First-principles data

| crystal | symmetry | system | functional | remark | surface energy σ [J/m2] | observed |
|---|---|---|---|---|---|---|
| Al5PAs3Sb | Imm2 | (010) face, 8.2 Å film | DFT (PBEsol) | doubtful: it includes the strain energy of another functional's geometry | 0.76 | - |
| sinoite (Si2N2O) | - | (010) face, 5.5 Å film | MACE-MPA-0 (machine-learned potential) | - | 1.93 | - |
| KCO2 | Pbam | (010) face, 16.6 Å film | DFT (PBEsol) | doubtful: it includes the strain energy of another functional's geometry | 1.49 | - |
| SiC | P63/mmc | (11-20) face, 7.1 Å film | DFT (PBEsol) | - | 3.09 | SiC (phase not stated): mean surface energy 2.8 J/m² (ceramic) |
| ZnO | F-43m | (110) surface, 9.8 Å film | SevenNet-l3i5 (machine-learned potential) | - | 0.89 | - |
| B2 NiMn | Pm-3m | (110) face, 8.1 Å film | MEAM (force field) | - | 1.19 | - |
| orthorhombic CoTe2 | Pnnm | (001) face, 9.8 Å film | DFT (PBE) | - | 0.54 | - |
| ZrCoBi | F-43m | (110) face, 10.9 Å film | DFT (PBEsol) | - | 1.68 | - |